gas-phase reaction Sn(SH)4 → Sn(SH)3 + SH; PBE0-D3(BJ); Sn-L bond length in the reactant (L = leaving ligand, bound through S) 2.394 Å; summed Wiberg-Mayer bond order to the departing ligand 0.89; compliance-based force constant of the bond that breaks 194 N/m; Bader charge of the leaving ligand in the reactant -0.41 e; bond snapping energy (electronic, unrelaxed fragments) 294 kJ mol⁻¹